DFT results

Calculations on the (101) surface of MoB (Pnma) with r2SCAN yield a surface energy per unit area of 3.03 J/m². Calculations on a (10-14) slab of perovskite mercury titanate (R-3c, No. 167) with r2SCAN yield a surface energy per unit area of 0.76 J/m². Calculations on a (012) slab of CuNi2Te2 (Pmm2, No. 25) (NSP calculation) with r2SCAN+rVV10 yield a surface energy per unit area of 0.63 J/m². With r2SCAN, we obtain for a (141) slab of La2O5Zn2 (Pnma, No. 62) a surface energy per unit area of 1.08 J/m².